Simulation summary

When ordered GeAs₁.₅P₀.₅ (Pmm2) (temperature: 300) is calculated with Boltzmann equation in PET-MAD, on a structure that the potential relaxed and DFT didn't, the wave-like tunneling fraction of κL at 300 K from the Boltzmann transport equation with a machine learning potential is 1.70 %, the proportion of heat-carrying phonon scattering due to 4-phonon interactions at 300 K (Peierls-Boltzmann equation, machine-learning force field) is 8.8 %, the phonon MFP at 50% of cumulative κL at 300 K from the Boltzmann transport equation with an MLIP is 105.4 nm, the lattice thermal conductivity κa at 300 K (Boltzmann transport, ML potential) is 8.54 W/(m·K), the κL along b at 300 K (BTE, MLIP) is 11.13 W/(m·K) and the κL,c(300 K) from MLIP + phonon BTE is 0.93 W/(m·K).

When B₆P (boron subphosphide) (R-3m) is calculated with r²SCAN, the calculated Eg^dir is 2.76 eV.

When a (11-23) slab of Mg₂Cd₂InAsSe₄ (R3m) is calculated with r²SCAN, the γ_surf is 0.56 J m⁻².

We ran r2SCAN+U on KCuFe(PO₄)₂ (P2₁/c) and found that its G-modulus is 45 GPa and its elastic modulus is 113 GPa.

We ran HSE on Cs₂SnTe₃ (C2/m) and found that its calculated bandgap energy is 1.59 eV.

When a (001) slab of Tl₂SnTeS₂ (Pnma) is calculated with r2SCAN+rVV10, the IP is 4.86 eV.

When LiCaMgSbTe (P3m1) is calculated with r²SCAN, the bulk modulus B0 is 39 GPa.

When the (011) surface of BiNb3O9 (Pc) is calculated with r²SCAN, the γ_surf is 0.79 J m⁻².